Formula & Case & Method & Remark & Core-level In 3d binding-energy shift (relative to its element's mean in the defect-free film) [eV] \\
\hline
a-InGaZnO$_{4}$ at a low density of 5.24 g/cm³ & In atom (with a share of the trapped electrons; neighbours O at 2.08, 2.20, 2.25 and 2.32 Å; nearest metal In at 2.74 Å; 4.47 Å from the defect) at interstitial H (charge -1; as a hydroxyl; nearest metals Zn at 2.5 Å, In at 2.7 Å, In at 2.7 Å, Zn at 3.1 Å and In at 3.3 Å) & LAK ΔSCF on r2SCAN geometries & not checked against measurements; a learned potential made the glass; it may ionize in a larger cell; metals trap two of the electrons, and in HSE06 such forms are almost never as stable as charge +1; includes a lasting rearrangement of the glass; without the cell's charged background, about 0.2 eV higher per unit of positive charge & -0.74 \\